{"compound": "TiN/o-ZrO2/TiN stack in short circuit ((001)-oriented Pca2_1 film, Ti-terminated (111) electrodes)", "system": "8 cation planes thick, rock-salt TiN strained to fit the film, abrupt single-domain model, polarization counted from cubic fluorite, with 1/2 O added for each outermost cation at its top interface, polarized away from the top interface", "method": "LDA on r²SCAN+rVV10 geometries", "remark": "not checked against measurements; a band edge is near the Fermi level in r2SCAN+rVV10, so carriers may spill into the film; electrons in the film probably pin an interface's barrier; a band edge is near the Fermi level in r2SCAN+rVV10, so carriers may spill into the film in the reference capacitor; electrons in the film probably pin an interface's barrier in the reference capacitor", "n-type Schottky barrier shift at the top interface with respect to the stoichiometric case [eV]": -0.21}
{"compound": "a shorted capacitor of polar (Pca21) Hf0.5Zr0.5O2 (001) between RuAl(110) electrodes", "system": "8 cation planes thick, ordered alloy, CsCl-type RuAl strained to fit the film, abrupt single-domain model, polarization counted from cubic fluorite, with 1/2 F added for each outermost cation at its top interface, polarized away from the top interface", "method": "r²SCAN+rVV10", "remark": "not checked against measurements", "n-type Schottky barrier shift at the top interface with respect to the stoichiometric case [eV]": -0.11}
{"compound": "short-circuited Mo(110)/Hf0.5Zr0.5O2(001)/Mo(110) capacitor with a polar Pca2_1 film", "system": "8 cation planes thick, ordered alloy, bcc Mo strained to fit the film, abrupt single-domain model, polarization counted from cubic fluorite, with Nb in place of all the outermost cations and 1/2 O added for each outermost cation at its top interface, polarized toward the top interface", "method": "PBEsol on r²SCAN+rVV10 geometries", "remark": "not checked against measurements", "n-type Schottky barrier shift at the top interface with respect to the stoichiometric case [eV]": 0.25}
{"compound": "a shorted capacitor of polar (Pca21) Hf0.5Zr0.5O2 (001) between W(110) electrodes", "system": "8 cation planes thick, ordered alloy, bcc W strained to fit the film, single domain, polarization counted from cubic fluorite, with Ge in place of all the outermost cations at its top interface, polarized away from the top interface", "method": "PBEsol on r²SCAN+rVV10 geometries", "remark": "not checked against measurements; an interface reacted", "n-type Schottky barrier shift at the top interface with respect to the stoichiometric case [eV]": 1.09}
{"compound": "short-circuited Mo(110)/wurtzite Al0.67Sc0.33N(0001)/Mo(110) capacitor", "system": "8 cation planes thick, ordered alloy with zigzag chains of the rarer cation, bcc Mo strained to fit the film, abrupt single-domain model, with Sc in place of all the outermost cations at its top interface, polarized toward the top interface", "method": "r²SCAN+rVV10", "remark": "not checked against measurements", "n-type Schottky barrier shift at the top interface with respect to the stoichiometric case [eV]": 0.86}
{"compound": "TiN/o-HfO2/TiN stack in short circuit ((001)-oriented Pca2_1 film, Ti-terminated (111) electrodes)", "system": "8 cation planes thick, rock-salt TiN strained to fit the film, abrupt single-domain model, polarization counted from cubic fluorite, with 1/2 O added and 1/2 H added for each outermost cation at its top interface, polarized away from the top interface", "method": "r²SCAN+rVV10", "remark": "not checked against measurements", "n-type Schottky barrier shift at the top interface with respect to the stoichiometric case [eV]": -0.04}
{"compound": "a shorted capacitor of polar (Pca21) Hf0.5Zr0.5O2 (111) between Ir(111) electrodes", "system": "6 cation planes thick, ordered alloy, fcc Ir strained to fit the film, abrupt single-domain model, polarization counted from cubic fluorite, with 1/2 F added for each outermost cation at its top interface, polarized toward the top interface", "method": "PBEsol on r²SCAN+rVV10 geometries", "remark": "not checked against measurements", "n-type Schottky barrier shift at the top interface with respect to the stoichiometric case [eV]": 0.17}
{"compound": "a shorted capacitor of wurtzite Al0.67Sc0.33N (0001) between Pt(111) electrodes", "system": "8 cation planes thick, ordered alloy with zigzag chains of the rarer cation, fcc Pt strained to fit the film, abrupt single-domain model, with Sc in place of all the outermost cations at its top interface, polarized toward the top interface", "method": "r²SCAN+rVV10", "remark": "not checked against measurements", "n-type Schottky barrier shift at the top interface with respect to the stoichiometric case [eV]": 0.85}